| compound | space group | method | remark | result |
|---|---|---|---|---|
| MnCo4S8 | F-43m | r²SCAN | - | maximum atomic magnetic moment μ_max 3.52 Bohr magnetons; μ_0M_s 0.16 T; absolute DOS spin polarization at EF 100 %; magnetic energy difference ΔE = E_other − EFM (lowest-energy other order) 47 meV per magnetic atom |
| Hg2Y7Te2 | Imm2 | r2SCAN+rVV10 | the magnetic order is undecided | maximum atomic magnetic moment μ_max 0.21 Bohr magnetons; μ_0M_s 0.00 T; absolute DOS spin polarization at EF 0.00 %; magnetic energy difference ΔE = E_other − EFM (lowest-energy other order) -4 meV per magnetic atom |
| NdScGe | I4/mmm | r2SCAN+rVV10 | 4f moments left out | maximum atomic magnetic moment μ_max 0.25 Bohr magnetons; μ_0M_s 0.16 T; absolute DOS spin polarization at EF 47 %; magnetic energy difference ΔE = E_other − EFM (lowest-energy other order) 15 meV per magnetic atom |
| GaCrO3 | R-3 | r2SCAN+U | - | maximum atomic magnetic moment μ_max 2.43 Bohr magnetons; μ_0M_s 0.00 T; magnetic energy difference ΔE = E_other − EFM (lowest-energy other order) -37 meV per magnetic atom |